Simulation summary

## MgCoTe3 [#148]
r2SCAN+rVV10 results
D_calc: 6.37 g/cm^3
energy above the convex hull of competing phases: 207 meV per atom
E_coh: 3.18 eV per atom
Fermi-level density of states: 0.60 per eV per atom